First-principles data

At the WC level, the (11-20) surface of AgInSn in P3m1 (8.7 Å film) shows a density of states within about 0.2 eV of the Fermi energy of 0.361 states/eV per atom.
According to GGA-PBEsol, a neutral Cd vacancy (next to 4 S) in Cd2SSe in P3m1 (32-atom cell, from the pure elements) (remark: doubtful) has a defect formation enthalpy ΔH<sub>f</sub> of 3.79 eV.
According to PBE+D3(BJ), a sheet of AgP2BiSe6 in R-3 (1 layer) (remark: doubtful) has an EA of 4.16 eV.
At the GGA-PBE level, InGaSSe in R3m (remark: doubtful: it includes the strain energy of another functional's geometry) shows a formation enthalpy of -0.55 eV per atom.
In experiments on AlPd (phase not stated), the formation enthalpy is -180 kJ/mol. According to r²SCAN, CsCl-type AlPd (remark: doubtful: it includes the strain energy of another functional's geometry) has a formation enthalpy of -0.89 eV per atom.
At the GGA-PBEsol level, HfGeSi4N8 in P1 shows a cell volume per atom of 10.6 Å³ per atom.
According to rev-vdW-DF2, a free-standing 2D crystal of rhombohedral bismuth telluride in #166 (2L) has an orientationally averaged effective hole mass (harmonic average) of 0.280 m₀.
According to GGA-PBEsol, a (100) slab of tetragonal yttrium oxychloride (7.8 Å slab) has a surface formation energy of 0.87 J/m².
According to GGA-PBEsol, a (110) slab of Cl<sub>3</sub>HRb<sub>4</sub> in #123 (16.1 Å slab) has a surface formation energy of 0.10 J/m².
According to r²SCAN, neutral Ge<sub>Si</sub> (next to 3 C) in C<sub>4</sub>GeSi<sub>5</sub> in #8 (30-atom host supercell) has a density of states within about 0.4 eV of the Fermi energy of 0.080 states/eV per atom.
According to GGA-PBE, a (100) slab of Ag<sub>2</sub>Y<sub>3</sub> in #127 (12.5 Å slab) has a mean NN distance of 2.994 Å, a z<sub>max</sub> − z<sub>min</sub> of the slab's atomic positions of 10.28 Å and a separation of the closest pair of atoms of 2.911 Å.
According to PET-MAD-S 1.6 (machine-learned potential), MgSe<sub>2</sub>Zn in #156 has a cell volume per atom of 24.5 Å³ per atom.
According to GGA-PBE, CoGe<sub>6</sub>Ni<sub>2</sub> in #71 has a mass per unit volume of 7.232 g/cm3, a mean NN distance of 2.467 Å, a lattice parameter along the a axis of 4.050 Å, a b-axis lattice constant of 5.721 Å, a lattice parameter c of 12.13 Å and a Ge–neighbour distance averaged over the 4 closest atoms of 2.478 Å.
According to MACE-MPA-0 (machine-learned potential), B<sub>4</sub>BrClLa<sub>2</sub>O<sub>8</sub> in #1 has a modulus of rigidity (Hill average) of 30.84 GPa, a polycrystalline Young's modulus (Hill) of 79.34 GPa, a highest Γ-point phonon frequency of the simulation cell of 1409 cm-1, a ΔH<sub>mix</sub> relative to LaB<sub>2</sub>O<sub>4</sub>Cl (P-1) and LaB<sub>2</sub>O<sub>4</sub>Br (P-1) of 1.631 meV atom⁻¹, a Hill-averaged Poisson ratio of 0.286 and a polycrystalline longitudinal sound velocity of 5.013 km/s.
At the PBE+D3(BJ) level, a free-standing 2D crystal of GaInS<sub>2</sub> in #160 (2L) shows a conduction-band effective mass of 0.21 m₀.
According to GGA-PBE, a (110) slab of barium disilicide in #141 (5.0 Å slab) has a density of states within about 0.2 eV of the Fermi energy of 0.339 states/eV per atom.
At the GGA-PBE level, the (11-20) surface of WMoC in R3m (4.5 Å film) shows a mean NN distance of 2.022 Å, a z<sub>max</sub> − z<sub>min</sub> of the slab's atomic positions of 3.172 Å and a separation of the closest pair of atoms of 1.952 Å.
According to GGA-PBE, MoN<sub>2</sub>W in #194 has a density of states within about 0.4 eV of the Fermi energy of 0.402 states/eV per atom.
Experimentally, In2O3 (Ia-3) has an optical gap of 3.75 eV (direct, undoped). According to HSE, a (0001) slab of corundum-type indium oxide in #167 (4.8 Å slab) has a calculated minimum vertical band gap of 2.644 eV.
According to r²SCAN, Ge substituting for Sn in rutile SnO2 in P42/mnm (1 in 8) has an energy of substitution of 0.59 eV.
At the PET-MAD-S 1.6 (machine-learned potential) level, La4N3H3 in P2/m shows a bulk modulus B<sub>0</sub> of 74 GPa.
According to GGA-PBEsol, Cu<sub>2</sub>HfP<sub>2</sub> in #164 has a cell volume per atom of 15.0 Å³ per atom.
According to GGA-PBEsol, La<sub>Gd</sub> in CaCu5-type Co<sub>5</sub>Gd (sublattice concentration 1/6) (remark: not the ground state) has a density of states within about 0.4 eV of the Fermi energy of 1.453 states/eV per atom, a spin polarization P close to the Fermi level of -64.23 %, a net μ<sub>spin</sub> per cell of 76.2 μB and a largest single-site spin moment (m<sub>max</sub>) of 6.773 μB.
At the HSEsol level, a thin film exposing the (11-20) face of bismuth (thickness ≈ 9 Å, In substituted for the outermost Bi) (remark: doubtful: this k-mesh is coarse for a metal) shows a work function of 4.17 eV.